{"formula": "zincblende magnesium selenide", "sg": "F-43m, No. 216", "case": "+1.5% biaxial strain in the (001) plane", "xc": "PBEsol", "lowest q = 0 optical phonon frequency ν_opt (minus sign if imaginary) [cm⁻¹]": 261.6, "relative permittivity εr (electronic contribution, averaged over directions)": 4.769, "directionally averaged long-wavelength refractive index": 2.184, "optical birefringence (extraordinary minus ordinary)": -0.006, "experimental value": "unstrained MgSe (phase not stated): refractive index = 2.48 (at 589 nm); unstrained MgSe (rock-salt, Fm-3m): electronic permittivity = 5.95"}
{"formula": "GaAl2P3", "sg": "P3m1, No. 156", "case": "-1.2% biaxial strain in the (0001) plane", "xc": "r2SCAN", "lowest q = 0 optical phonon frequency ν_opt (minus sign if imaginary) [cm⁻¹]": 87.89, "direction-averaged lattice contribution to the thermal conductivity at 300 K [W/m-K]": 53.81, "κL (⊥ c, 300 K) [W/m-K]": 61.07, "lattice thermal conductivity parallel to c (300 K) [W/m-K]": 39.28, "lattice thermal conductivity (κxx + κyy + κzz)/3 at 300 K with one isotope per element [W/m-K]": 55.21}
{"formula": "CsSiSe3", "sg": "P-1, No. 2", "xc": "PET-OMat-S+D3(BJ) (machine-learned potential)", "lowest q = 0 optical phonon frequency ν_opt (minus sign if imaginary) [cm⁻¹]": 42.13}
{"formula": "InAuSb2", "sg": "P-4m2, No. 115", "case": "on the lattice of InGaSb2", "xc": "PBEsol", "lowest q = 0 optical phonon frequency ν_opt (minus sign if imaginary) [cm⁻¹]": 18.10}
{"formula": "MgRuO4", "sg": "Pnc2", "xc": "r2SCAN", "lowest q = 0 optical phonon frequency ν_opt (minus sign if imaginary) [cm⁻¹]": 118.7}
{"formula": "WTaAl10", "sg": "P312, No. 149", "xc": "HSE06", "lowest q = 0 optical phonon frequency ν_opt (minus sign if imaginary) [cm⁻¹]": 117.1}
{"formula": "SrCa2Ga4", "sg": "Immm, No. 71", "xc": "HSEsol", "lowest q = 0 optical phonon frequency ν_opt (minus sign if imaginary) [cm⁻¹]": 70.60}
{"formula": "Sc2InAlN4", "sg": "Pm, No. 6", "case": "+2% uniaxial strain along [010], other dimensions held", "xc": "PBEsol", "lowest q = 0 optical phonon frequency ν_opt (minus sign if imaginary) [cm⁻¹]": 117.7, "relative permittivity εr (electronic contribution, averaged over directions)": 6.528, "directionally averaged long-wavelength refractive index": 2.555}
{"formula": "SrSnSe2", "sg": "R-3m", "xc": "PBEsol", "lowest q = 0 optical phonon frequency ν_opt (minus sign if imaginary) [cm⁻¹]": 60.20}
{"formula": "NaK2P", "sg": "Fm-3m, No. 225", "xc": "PBEsol", "lowest q = 0 optical phonon frequency ν_opt (minus sign if imaginary) [cm⁻¹]": 28.14}
{"formula": "Al3NPAs", "sg": "P3m1, No. 156", "case": "+1% biaxial strain in the (11-20) plane", "xc": "PBEsol", "lowest q = 0 optical phonon frequency ν_opt (minus sign if imaginary) [cm⁻¹]": 76.31}
{"formula": "AgTlGeF6", "sg": "P312, No. 149", "xc": "SevenNet-l3i5 (machine-learned potential)", "lowest q = 0 optical phonon frequency ν_opt (minus sign if imaginary) [cm⁻¹]": 20.58}
{"formula": "BeHg2Zn2Se5", "sg": "I-4m2", "xc": "PBEsol", "lowest q = 0 optical phonon frequency ν_opt (minus sign if imaginary) [cm⁻¹]": 24.30}
{"formula": "Sc2Ni2Sn", "sg": "Immm", "xc": "PBEsol", "lowest q = 0 optical phonon frequency ν_opt (minus sign if imaginary) [cm⁻¹]": 90.07}
{"formula": "WSnO4", "sg": "Pnna", "case": "+1.5% biaxial strain in the (001) plane, other dimensions held", "xc": "r2SCAN", "lowest q = 0 optical phonon frequency ν_opt (minus sign if imaginary) [cm⁻¹]": -36.43}
{"formula": "CuGeAs2", "sg": "I-42d, No. 122", "xc": "PBEsol", "lowest q = 0 optical phonon frequency ν_opt (minus sign if imaginary) [cm⁻¹]": 68.14}